{"compound": "Ca2Pd3Si", "space_group": "R-3m", "system": "neutral palladium vacancy, supercell size: 24 atoms, reference: pure elements", "method": "MS0", "remark": "doubtful: it includes the strain energy of another functional's geometry", "formation energy [eV]": 2.14}
{"compound": "CsPbTlBr6", "space_group": "P312", "method": "GGA-PBEsol", "B_0 [GPa]": 10}